Calculated properties

(1 1 0)-oriented tetragonal TiAuAg₂ surface (P4/mmm), thickness t = 4.8 Å by PBEsol → average nearest-neighbor distance ⟨dNN⟩ 2.780 Å, vertical distance between the film's topmost and bottommost nuclei 2.857 Å, shortest nearest-neighbor distance 2.761 Å
CoS2 (Pa-3), (001) surface, 8.1 Å film by PBEsol → average nearest-neighbor distance ⟨dNN⟩ 2.176 Å, vertical distance between the film's topmost and bottommost nuclei 6.663 Å, shortest nearest-neighbor distance 2.148 Å
(1 0 0)-oriented D022 VNi₃ surface, thickness t = 5.2 Å by PBEsol → average nearest-neighbor distance ⟨dNN⟩ 2.410 Å, vertical distance between the film's topmost and bottommost nuclei 3.388 Å, shortest nearest-neighbor distance 2.401 Å
(1 0 0)-oriented orthorhombic FeSe₂ surface, thickness t = 21.2 Å by r2SCAN → average nearest-neighbor distance ⟨dNN⟩ 2.337 Å, vertical distance between the film's topmost and bottommost nuclei 21.10 Å, shortest nearest-neighbor distance 2.244 Å
monoclinic ZrO2 (P21/c), (001) surface, 8.0 Å film by PBE → average nearest-neighbor distance ⟨dNN⟩ 2.005 Å, vertical distance between the film's topmost and bottommost nuclei 7.302 Å, shortest nearest-neighbor distance 1.977 Å
(112̄0)-oriented rhombohedral ordered Sc₀.₅Al₀.₅N surface (R3̄m), thickness t = 6.1 Å by PBEsol → average nearest-neighbor distance ⟨dNN⟩ 1.937 Å, vertical distance between the film's topmost and bottommost nuclei 4.659 Å, shortest nearest-neighbor distance 1.890 Å
(1 0 0)-oriented orthorhombic Sc₂GaN₃ surface (Cmc2₁), thickness t = 5.4 Å by r2SCAN → average nearest-neighbor distance ⟨dNN⟩ 2.003 Å, vertical distance between the film's topmost and bottommost nuclei 3.415 Å, shortest nearest-neighbor distance 1.975 Å
(1 1 0)-oriented tetragonal RuCo₃Al₄ surface (P4/mmm), thickness t = 8.1 Å by PBEsol → average nearest-neighbor distance ⟨dNN⟩ 2.437 Å, vertical distance between the film's topmost and bottommost nuclei 6.267 Å, shortest nearest-neighbor distance 2.381 Å
(1 1 0)-oriented cubic Li₂MgTl surface (Fm3̄m), thickness t = 4.7 Å by PBEsol → average nearest-neighbor distance ⟨dNN⟩ 2.947 Å, vertical distance between the film's topmost and bottommost nuclei 3.352 Å, shortest nearest-neighbor distance 2.938 Å
MnSb (P63/mmc), (11-20) surface, 8.0 Å film by PBEsol → average nearest-neighbor distance ⟨dNN⟩ 2.654 Å, vertical distance between the film's topmost and bottommost nuclei 6.199 Å, shortest nearest-neighbor distance 2.647 Å
(1 1 0)-oriented rock salt BaSe surface (Fm3̄m), thickness t = 9.4 Å by PBE → average nearest-neighbor distance ⟨dNN⟩ 3.175 Å, vertical distance between the film's topmost and bottommost nuclei 6.898 Å, shortest nearest-neighbor distance 3.161 Å
Ti, film, in (0001) orientation,, thickness ≈ 12 Å, Ta substituted for the outermost Ti by PBEsol → average nearest-neighbor distance ⟨dNN⟩ 2.843 Å, distance between the outermost atomic planes 9.237 Å, nearest-neighbour distance from a substitution site to the rest of the slab 2.837 Å
(112̄0)-oriented rhombohedral ordered Cd₀.₅Zn₀.₅Se surface (R3m), thickness t = 4.2 Å by PBE → average nearest-neighbor distance ⟨dNN⟩ 2.454 Å, vertical distance between the film's topmost and bottommost nuclei 2.712 Å, shortest nearest-neighbor distance 2.396 Å
herzenbergite (SnS), (1 1 0)-oriented surface, thickness t = 5.7 Å by PBE → average nearest-neighbor distance ⟨dNN⟩ 2.518 Å, vertical distance between the film's topmost and bottommost nuclei 4.475 Å, shortest nearest-neighbor distance 2.402 Å
(1 0 0)-oriented tetragonal CsMoFeP₂ surface (I4̄m2), thickness t = 7.9 Å by PBE → average nearest-neighbor distance ⟨dNN⟩ 2.573 Å, vertical distance between the film's topmost and bottommost nuclei 5.962 Å, shortest nearest-neighbor distance 2.187 Å
PtAu (R-3m), (11-20) surface, 4.2 Å film by PBEsol → average nearest-neighbor distance ⟨dNN⟩ 2.703 Å, vertical distance between the film's topmost and bottommost nuclei 2.817 Å, shortest nearest-neighbor distance 2.541 Å